Simulation summary

crystal  space group  functional  remark  bulk elastic modulus [GPa]
SrPb4S5  No. 71  HSE06  -  56
LiNi2Au9  P-3m1  PBEsol  -  164
Eu2HfZrP4  No. 10  PBEsol  not the ground state  96
Y2Zr2ZnCd3  No. 107  PET-MAD-S 1.6 (machine-learned potential)  -  72
CaLaAsTe  No. 160  PBEsol  -  52
HfTiSi  No. 189  PET-OMat-S (machine-learned potential)  -  138
Pt2S2SeTe  No. 6  HSE06+D3(BJ)  -  82
WRuAl2  No. 38  PET-OMat-S (machine-learned potential)  -  179
Ti3Mo2Rh  No. 123  PBEsol  -  196
La2AuCu  P4/mmm  PBEsol  -  64
Mg3PtAl3Ge2  No. 189  PBEsol  -  86
Ga4AlP3As2  R3m  PBEsol  -  79
BaSn3Te4  No. 65  PBEsol  -  42
In3GaP2Sb2  No. 8  PBEsol  -  55
GdYIr3Ga  No. 160  PET-OMat-S (machine-learned potential)  -  159
YCuGa5  No. 123  MACE-MPA-0 (machine-learned potential)  -  70